Task: estimate the rev-vdW-DF2 result for an isolated sheet of S1 Se1 Sn1 Zn1 [R3m, No. 160] (3 monolayers).
Answer: average nearest-neighbour interatomic distance 2.503 angstrom, distance between the outermost atomic planes 20.78 angstrom and average layer-to-layer distance 7.950 angstrom